DFT results

Formula; Symmetry; Case; Method; Remark; Surface energy [J/m2]; lab value
Ba₂Cu₂O₃; C2/m; (100) slab, film thickness 19.4 Å; SG4; -; 0.47; -
CsZnInCl₆; P312; (112̄0) slab, film thickness 6.5 Å; r²SCAN+SOC; doubtful: it includes the strain energy of another functional's geometry; 0.09; -
FeRh₂Al₃; P4/mmm; (110) slab, film thickness 6.2 Å; HISS; doubtful: it includes the strain energy of another functional's geometry; 1.61; -
K2SCl4Br2; I4/m; (101) surface, 11.3 Å film; SevenNet-l3i5 (machine-learned potential); -; 0.02; -
Cu₅Sb; C2/m; (010) slab, film thickness 5.6 Å; r²SCAN+SOC; doubtful: it includes the strain energy of another functional's geometry; 1.13; -
Ta4Mo; I4/mmm; (101) surface, 9.5 Å film; PBEsol; -; 3.11; -
NbFeIrAl; F4̄3m; (110) slab, film thickness 4.3 Å; r²SCAN+rVV10; doubtful: it includes the strain energy of another functional's geometry; 2.40; -
Rb₂NiBr₅; I4mm; (100) slab, film thickness 7.4 Å; HSE06; -; 0.10; -
bcc Fe; Im-3m; (110) surface, 11.8 Å film; MEAM (force field); -; 2.35; Fe (Im-3m): mean surface energy 1.95 J/m² (in ultra high vacuum or helium)
InP; P42/mnm; (100) surface, 14.3 Å film; HSE12s; doubtful: it includes the strain energy of another functional's geometry; 0.46; InP (F-43m): surface energy 0.86 J/m² (single crystal, (110) face, indentation bend fracture)
NbNi₄; Imma; (001) slab, film thickness 12.2 Å; BEEF-vdW; doubtful: it includes the strain energy of another functional's geometry; 2.14; -
YbB₁₂; Fm3̄m; (001) slab, film thickness 11.2 Å; HSE06; doubtful: it includes the strain energy of another functional's geometry; 4.08; -
HfZr₃S₆; C2/m; (010) slab, film thickness 5.3 Å; PBEsol; -; 0.73; -
V₄Rh₅; I4/mmm; (100) slab, film thickness 8.0 Å; r²SCAN+D3(BJ); -; 3.18; -
CrTaC₂; P4/mmm; (110) slab, film thickness 6.5 Å; MACE-MPA-0 (machine-learned potential); -; 1.66; -
NiAuSnSb; P3m1; (112̄0) slab, film thickness 10.3 Å; r²SCAN; -; 0.83; -